In0.5Ga0.5As/In0.75Ga0.25As0.3125P0.6875 interface, pseudomorphic on InP(001) | HSE06 with spin–orbit coupling | Ec(second layer) - Ec(first layer) 0.197 eV | Ev(first layer) - Ev(second layer) 0.242 eV | theoretical band gap of the first layer 0.652 eV | theoretical band gap of the second layer 1.09 eV
Zn0.375Cd0.625Se/Zn0.5625Cd0.125Mg0.3125Se0.375Te0.625 interface, pseudomorphic on InP(001) | HSE06 with spin–orbit coupling | Ec(second layer) - Ec(first layer) 0.833 eV | Ev(first layer) - Ev(second layer) -0.488 eV | theoretical band gap of the first layer 1.62 eV | theoretical band gap of the second layer 1.96 eV
Fdd2 PtF4(100) deposited on P63/mmc WSe2(0001), coincidence cell 2 | r²SCAN+rVV10 | interfacial work of separation 0.602 J m-2 | shortest interatomic distance across the interface 2.77 Å | interface dipole potential step ΔV 4.27 eV
P63/mmc Hf(0001) deposited on R-3c Ga2O3(0001) | r²SCAN+rVV10 | shortest interatomic distance across the interface 2.01 Å | interface dipole potential step ΔV 0.987 eV
Be2Se3Zn (No. 9) | r2SCAN meta-GGA | net spin moment 0.00 μB per atom
P42/mnm MoO2(101) deposited on Fm-3m Pt(111) | r²SCAN+rVV10 | interfacial work of separation 2.64 J m-2 | shortest interatomic distance across the interface 2.22 Å
Fm-3m BaO(100) deposited on Fm-3m LiF(100) | r²SCAN+rVV10 | interfacial work of separation 0.630 J m-2 | shortest interatomic distance across the interface 2.01 Å | interface dipole potential step ΔV -0.999 eV
Pnma IrSi(101) on F-43m InAs(110) | r²SCAN+rVV10 | shortest interatomic distance across the interface 2.41 Å | interface dipole potential step ΔV 0.899 eV
HfIr/a-Al2O3 stack | r2SCAN meta-GGA (remark: a learned potential made the glass; this method failed a lab check: effective work function on HfO₂) | effective metal work function 4.09 eV
I-42d ZnSiAs2(100) contacted by P213 PdGa(100) | r²SCAN+rVV10 with HSE06 band edges (remark: this method failed a lab check: a barrier's change between two metals on one substrate) | Schottky barrier Φn 1.23 eV | Schottky barrier Φp 0.461 eV
F-43m ZnS(110) deposited on P4/nmm ThOS(001) | r²SCAN+rVV10 | interfacial work of separation 0.237 J m-2 | shortest interatomic distance across the interface 2.64 Å | interface dipole potential step ΔV 0.419 eV
Im-3m Na(110) deposited on P4132 Mo3Al2C(100), coincidence cell 3 | r²SCAN+rVV10 | interfacial work of separation 1.35 J m-2 | shortest interatomic distance across the interface 2.53 Å | work function difference (film minus the substrate) -1.42 eV
In0.125Ga0.875As/In0.375Al0.4375Ga0.1875P interface, pseudomorphic on GaAs(001) | HSE06 with spin–orbit coupling | Ec(second layer) - Ec(first layer) 0.272 eV | Ev(first layer) - Ev(second layer) 0.745 eV | theoretical band gap of the first layer 1.09 eV | theoretical band gap of the second layer 2.11 eV
F-43m SiC(110) contacted by I4/mmm MoSi2(001) | r²SCAN+rVV10 with HSE06 band edges (remark: this method failed a lab check: a barrier's change between two metals on one substrate) | Schottky barrier Φn 0.793 eV | Schottky barrier Φp 1.43 eV [experiment: MoSi2 on SiC (6H): Schottky barrier for electrons = 1 eV ((0001) face, n-type, Si-face, as-deposited contact)]
I4/m Nb5Se4(110) deposited on P21/m ZrS3(001) | r²SCAN+rVV10 (remark: this method failed a lab check: work of separation) | interfacial work of separation 0.735 J m-2
AlCOSc (No. 186) | r2SCAN meta-GGA | B0 185 GPa